DFT results

formula  space group  case  theory  remark  result
tetragonal magnesium nickel oxide Mg7NiO8  P4/mmm, no. 123  neutral O vacancy (site 3 of 4), 32-atom host supercell, chemical potentials taken from the elemental phases  r2SCAN meta-GGA  -  ΔEf 7.4 eV
orthorhombic vanadium tungsten germanide V2WGe6  C222, no. 21  -  SCAN  doubtful: it includes the strain energy of another functional's geometry  formation energy per atom -0.1 eV atom⁻¹
Ba3V2O8  R-3m  Hf substituting for V, 1 in 4  SCAN+rVV10  doubtful: it includes the strain energy of another functional's geometry  substitution energy E_sub 1.8 eV
orthorhombic potassium lithium gallium arsenide K2LiGaAs2  Cmce, no. 64  Zn replacing Ga, 1 out of 4  r2SCAN meta-GGA  doubtful  total magnetization of the cell 0.482 μB; highest spin moment of any atom 0.043 μB
MgCN2  -  (11-20) film, about 8 Å thick, with Zn for the outermost Mg  HISS+SOC  -  ionization energy 6.8 eV
LaYPd2  P4/mmm  Ag substituting for Pd, 1 in 16  PET-OMat-S (machine-learned potential)  -  substitution energy E_sub 1.1 eV
monoclinic Y2IrNi intermetallic  P21/m, no. 11  (010) surface plane, thickness t = 8.1 Å  r2SCAN meta-GGA  -  surface energy per unit area 1.5 J/m²
TaV3Mn4Co8  Pm-3m  -  MACE-MPA-0 (machine-learned potential)  -  volume per atom 12 A^3/atom